First-principles data

compound & space group & functional & result \\
\hline
Rb2Eu2BiSb & P4mm & r2SCAN+rVV10 & site moments (Eu) 6.92 μB; site moments (Bi) -0.07 μB; site moments (Sb) -0.07 μB \\
Ti$_{2}$VO$_{4}$ & #43 & r2SCAN+U & site moments (Ti) -0.59 μB; site moments (V) 2.00 μB \\
KAgUS3 & Cmcm & r2SCAN+rVV10 & site moments (U) 1.94 μB \\
Ti$_{4}$Mn$_{2}$Ga$_{3}$C$_{3}$ & #15 & r2SCAN & site moments (Mn) 2.72 μB \\
CaRuO3 & R-3c & r2SCAN & site moments (Ru) 1.14 μB; site moments (O) 0.16 μB \\
Na2Cu(CO3)(SO4) & P21/m & r2SCAN+U & site moments (Cu) 0.65 μB \\
U$_{3}$ScSb$_{5}$ & #193 & r2SCAN+rVV10 & site moments (U) 2.49 μB; site moments (Sc) -0.08 μB \\
Y$_{12}$Co$_{6}$Ge & #204 & r2SCAN & site moments (Y) -0.13 μB; site moments (Co) 0.95 μB \\
RbPuGeTe$_{3}$ & #11 & r2SCAN+rVV10 & site moments (Pu) 4.95 μB \\
Cs$_{4}$Ca$_{3}$PuCl$_{12}$ & #229 & r2SCAN+rVV10 & site moments (Pu) 5.37 μB \\
RbAmTe$_{4}$ & #125 & r2SCAN+rVV10 & site moments (Am) 6.36 μB; site moments (Te) -0.06 μB \\
CaLa$_{2}$N$_{2}$ & #71 & r2SCAN & site moments (Ca) 0.03 μB; site moments (La) 0.04 μB \\
PbFePa$_{2}$O$_{8}$ & #82 & r2SCAN & site moments (Pb) -0.04 μB; site moments (Fe) 3.79 μB \\
platinum(IV) sulfate (Pt(SO$_{4}$)$_{2}$) & #14 & r2SCAN+rVV10 & site moments (Pt) 0.21 μB \\
Ra$_{2}$CeIrO$_{6}$ & #225 & r2SCAN & site moments (Ce) -0.06 μB; site moments (Ir) 0.48 μB; site moments (O) 0.06 μB \\
La$_{2}$PdO$_{5}$ & #87 & r2SCAN & site moments (Pd) 0.66 μB \\
LaPdCrO$_{6}$ & #163 & r2SCAN & site moments (Pd) -0.03 μB; site moments (Cr) 1.03 μB; site moments (O) -0.03 μB \\
Ca$_{2}$GdTaO$_{6}$ & #7 & r2SCAN & site moments (Gd) 6.85 μB \\
KNaNbCl$_{6}$ & #163 & r2SCAN+rVV10 & site moments (Nb) 0.64 μB \\
titanium(III) oxyfluoride (TiOF) & #92 & r2SCAN+U & site moments (Ti) 0.67 μB \\
FeCo$_{2}$InN & #123 & r2SCAN & site moments (Fe) 2.19 μB; site moments (Co) 1.04 μB; site moments (In) -0.07 μB; site moments (N) 0.11 μB \\
Ba$_{4}$TaAs$_{4}$ & #137 & r2SCAN+rVV10 & site moments (Ba) 0.06 μB; site moments (Ta) 0.14 μB \\
CrSnF$_{4}$ & #15 & r2SCAN+U & site moments (Cr) 3.13 μB \\
RbPb2PuBr8 & P2/m & r2SCAN+rVV10 & site moments (Pu) 4.80 μB \\